Simulation summary

[LDA] AgInMo2O8 (silver indium molybdate) (I-4, no. 82) (remark: doubtful: it includes the strain energy of another functional's geometry): heat of formation = -1.88 eV/atom
[LDA] ordered In0.5Al0.5P (Pmc2_1, no. 26): heat of formation = -0.40 eV/atom